DFT results

orthorhombic Ba2SnOS3 [Immm] by HSE06 hybrid DFT -> volume 24 Å³ per atom
hexagonal HfZr5N6 [P-6m2] by r2SCAN-L -> volume 12 Å³ per atom